compound; symmetry; system; method; result
TlY7Sc8O16(O2)8; Cm; -; DFT-HSE06; computed band gap 4.20 eV
Ca2CoMnSi2O10; P-1; -; DFT-r2SCAN; "shear modulus 80 GPa; Young's modulus 202 GPa"
HfZrTeSe3; C2/m; -; DFT-HSE06; volume 29.8 Å³ per atom
La2NH3; Pn-3m; -; DFT-HSE06; volume 15.3 Å³ per atom
FeAsO3; C2/m; -; r2SCANh; computed band gap 3.34 eV
Ca2HgGa; Fm-3m; -; DFT-r2SCAN; "shear modulus 23 GPa; Young's modulus 59 GPa"
Zr6Ni16Si7; Fm-3m; -; DFT-r2SCAN; "density 7.57 g/cm³; energy above competing phases -89 meV/atom; cohesive energy 5.66 eV/atom; states at Fermi level 0.57 per eV per atom"
Re2B; Fddd; -; DFT (LDA); bulk modulus 415 GPa
Pb5V3O12F; P-1; ISPIN = 1; r2SCAN+U; volume 15.9 Å³ per atom
Tl2Cd27Be6S35; P1; -; r2SCANh; formation energy -0.84 eV per atom
Nb3SiC; Cmcm; -; DFT-r2SCAN; bulk modulus 231 GPa
PbSc11Ga4O24; P1; -; DFT-HSE06; density 4.89 g/cm³